Simulation summary

1. amorphous phase of In-Ga-Zn-O with 1:3:6 cation stoichiometry, O atom (bonded to 1 In, 2 Ga and 1 Zn at 1.84 to 2.40 Å), defect-free, quenched sample 8: r²SCAN with semicore states (remark: such values missed their lab check; a learned potential made the glass; the sign means little, as η is near 1) ¹⁷O quadrupolar coupling constant C_Q -4.03 MHz